Formula  Symmetry  Theory  Proportion of κ_lat carried by intermode tunnelling at 300 K calculated with r2SCAN+U [%]  Mean relative phonon linewidth at 300 K (r2SCAN+U) [%]
MoO₅P  Cc  Boltzmann equation in r2SCAN+U  5.25  1.7
Ni₄ZnO₅  C2/m  Boltzmann equation in r2SCAN+U  3.2  2.1
BeCr2O4  Pnma  Boltzmann equation in r2SCAN+U  0.85  0.4
Ni₆O₇  P1̄  Boltzmann equation in r2SCAN+U  6.54  1.6
PdMnDy₂O₆  P2₁/c  Boltzmann equation in r2SCAN+U  7.27  2.1
BaV4O9  P2/c  Boltzmann equation in r2SCAN+U  11.67  1.8